Calculated properties

When SiO2 (P6222) is calculated with DFT (PBE), the relative energy E_rel (reference: C2221 structure) is 9.51 meV/atom.
When SnO2 (P6222) is calculated with RPBE+D3, the relative energy E_rel (reference: C2221 structure) is 29.98 meV/atom.
When cristobalite-type GeO2 (P4_12_12) is calculated with DFT-LDA (remark: doubtful: it includes the strain energy of another functional's geometry), the relative energy E_rel (reference: C2221 structure) is -33.49 meV/atom.
We ran SevenNet-l3i5+D3(BJ) (machine-learned potential) on orthorhombic BaTiO3 and found that its relative energy E_rel (reference: C2221 structure) is -6.45 meV/atom.
We ran MACE-MPA-0 (machine-learned potential) on hexagonal SrMnO3 (P6_3/mmc) (remark: not the ground state) and found that its relative energy E_rel (reference: C2221 structure) is 7.76 meV/atom.